First-principles data

1. ZnGeN2 (R3m), (11-20) surface, 9.7 Å film: DFT (PBE) EA 5.10 eV
2. Ga6P5As (R3), substitutional Al impurity at the Ga site (site 3 of 4), site fraction 1/12: DFT (PBEsol) (remark: doubtful: it includes the strain energy of another functional's geometry) ΔE_sub -0.38 eV
3. PbSe (lead monoselenide) (Cmcm), sheet, 3-layer: rev-vdW-DF2 EA 3.67 eV [expt.: PbSe (Fm-3m): electron affinity = 4.2 eV]
4. Zn2Al3, (010) film, ≈14-Å-thick layer, film plane {110} in the underlying cubic frame, outermost Al exchanged for In: DFT (PBEsol) average nearest-neighbor distance 2.755 Å, height difference Δz between the highest and lowest atoms 13.42 Å, separation between a replacement atom and the closest atom in the rest of the thin film 3.019 Å
5. hexagonal antiperovskite Ba3NSb (P63/mmc), (11-20) surface, 7.6 Å film: DFT (PBE) EA 2.05 eV
6. CoNiSi4 (110) (I41/amd), 3.8 Å thin film: MACE-MPA-0 (machine-learned potential) specific surface energy 1.47 J m⁻²
7. In2NAs (11-20) (P3m1), 7.7 Å thin film: DFT (PBEsol) specific surface energy 0.29 J m⁻²
8. 1T-tantalum(IV) selenide, sheet, 3-layer: optB88-vdW energy of cleavage 0.45 J m⁻²